Simulation summary

1. CuAlS2 (P-4m2): DFT (r2SCAN) vibrational free energy (50 K) 46 meV/atom, vibrational free energy (100 K) 44 meV/atom, vibrational free energy (200 K) 30 meV/atom, vibrational free energy (298 K) 7 meV/atom, vibrational free energy (600 K) -103 meV/atom, vibrational free energy (1000 K) -308 meV/atom